Compound, Space group, Functional, Result
6H-perovskite Ba3ZrIr2O9, -, r2SCAN meta-GGA, volumetric mass density 8.19 g/cm3; atomization energy per atom 5.89 eV/atom; DOS at EF 0.053 per eV per atom
triclinic LiCaYMg3N4, P1, r2SCAN meta-GGA, volumetric mass density 3.50 g/cm3; signed distance to the hull of all other phases (positive above) 39 meV per atom; atomization energy per atom 4.28 eV/atom